First-principles data

When Ca4TeSI2 in P2/m is calculated with optPBE-vdW, the volume per atom is 30.6 Å3/atom.

We ran r²SCAN on ZnHg3SSe2Te in Pmm2 and found that its E_f is -0.36 eV/atom.

We ran GGA-PBEsol on rhombohedral SrGe2 in R-3m and found that its DOS near E_F (about ±0.2 eV) is 0.173 states/eV per atom, its Fermi-surface average of v_F is 4.743 10⁵ m/s, its arithmetic mean of the Voigt and Reuss shear moduli is 38.16 GPa, its Hill Young's modulus E_H is 91.50 GPa, its elastic stiffness constant C11 is 99.96 GPa and its elastic stiffness constant C12 is 25.76 GPa.

When cubic YAu2Al in Fm-3m is calculated with MS-PBEl (remark: doubtful), the Fermi-surface average of v_F is 8.265 10⁵ m/s.

When orthorhombic Mo2RhCu in Pmmm is calculated with PET-OMAD-S (machine-learned potential), the arithmetic mean of the Voigt and Reuss shear moduli is 84.11 GPa, the Hill Young's modulus E_H is 225.7 GPa, the VRH Poisson's ratio is 0.342, the v_L (polycrystal) is 5.699 km s⁻¹, the polycrystalline shear wave velocity is 2.793 km s⁻¹ and the Θ_D (elastic) is 389.4 K.

We ran EAM (force field) on tetragonal W2Ni in I4/mcm and found that its elastic stiffness constant C44 is 159.2 GPa, its VRH Poisson's ratio is 0.278, its v_L (polycrystal) is 5.484 km s⁻¹, its polycrystalline shear wave velocity is 3.039 km s⁻¹ and its Θ_D (elastic) is 415.4 K.

We ran r²SCAN on trigonal Be3Zn3S5Se in P3m1 ((0001) in-plane biaxial strain of +2%) (remark: without LO-TO splitting) and found that its highest-frequency Γ mode without LO–TO splitting is 625 1/cm.

When tetragonal ordered Rb0.5K0.5NaSe in P4mm is calculated with TM (remark: doubtful), the harmonic average of the effective mass of holes over crystal directions is 1.266 m₀.

When tetragonal Ca4AsBiO in I4mm is calculated with PET-OMat-S+D3(BJ) (machine-learned potential), the arithmetic mean of the Voigt and Reuss shear moduli is 38.48 GPa, the Hill Young's modulus E_H is 92.18 GPa, the elastic stiffness constant C11 is 113.8 GPa, the elastic stiffness constant C12 is 24.02 GPa, the elastic stiffness constant C13 is 23.69 GPa and the elastic stiffness constant C33 is 89.68 GPa.

We ran PET-OMat-S+D3(BJ) (machine-learned potential) on orthorhombic ordered Sc0.75In0.25N in Pmmm ((010) in-plane biaxial strain of -1.2%) and found that its strain-induced change in total energy is 4.479 meV atom⁻¹ and its average in-plane normal stress (+ tensile, − compressive) is -5.319 GPa.

We ran GGA-PBEsol on monoclinic MgH4O2Br2 in C2/m and found that its frequency of the lowest Γ-point optical mode (negative values denote imaginary frequencies) is 44.91 1/cm, its mean clamped-ion dielectric constant is 2.710 and its isotropically averaged refractive index n(λ → ∞) is 1.646.

We ran DFT-LDA on orthorhombic Li3RhO4 in Cmmm (remark: not the ground state) and found that its E_f is -1.78 eV/atom.